Computed values

## TiVCl4 [P2/m]
r2SCAN+U+rVV10 results
remark: the magnetic order is undecided
largest atom-resolved magnetic moment: 2.48 μ_B
saturation magnetization: 0.09 T
energy by which FM order is favored over the best competing order: -35 meV per magnetic atom

## LiLu2NbO6 [Pnnm, #58]
HSE06 results
net spin moment: 0.00 μ_B/atom

## antifluorite potassium hexabromorhenate
HSE06+D3 results
net spin moment: 0.00 μ_B/atom

## Y3NiPd2Al3 [P-62m, #189]
r2SCAN results
shear elastic modulus: 39 GPa
Young's modulus (Y): 103 GPa